{"formula": "hydroxylated wurtzite ZnO(0001) with a bridging OH density of 5.6 × 10¹⁴ cm⁻²", "case": "Zn atom (in C2H5Zn; bonded to C, and to 2 O of the surface) of reacted ZnEt2 (split into C2H5Zn (on O) and C2H5 (on Zn)), 0.92 nm⁻² coverage", "xc": "HSE06 ΔSCF on r2SCAN+rVV10 geometries", "remark": "its lab check passed, but had no case like this; the slab has an unscreened polarization field; the slab's own field lowers the top's lines by roughly 0.2 eV against the substrate's; its calibration, in a metal, may not carry over; other products may be lower", "Zn 2p3/2 core-level binding energy (CLBE, from the surface's pre-adsorption vacuum level, aligned to one measured peak) [eV]": 1024.80}